DFT results

Within r²SCAN, LuInSn2 [P4/nmm] is found to have a calculated electronic band gap of 0.0 eV. Co7Pb [I4/mmm] was studied in PBEsol, where its calculated electronic band gap equals 0.0 eV. PbSiAs2 [I-42d] was studied in AM05, where its calculated electronic band gap equals 0.0 eV. LaCuZnGe2 [I-4m2] (on the lattice of SrCuZnGe2) was studied in BEEF-vdW, where its calculated electronic band gap equals 0.0 eV. Mg2Zn3S3Te2 [R3m] was studied in B3LYP, where its calculated electronic band gap equals 1.9 eV. AuAg4 [I4/mmm] was studied in HSE12s, where its calculated electronic band gap equals 0.0 eV. KMoOsO6 [P312] (on the lattice of KCrOsO6) was studied in PBEsol, where its calculated electronic band gap equals 0.0 eV. ScGeNO2 [Imma] was studied in M05, where its calculated electronic band gap equals 3.5 eV.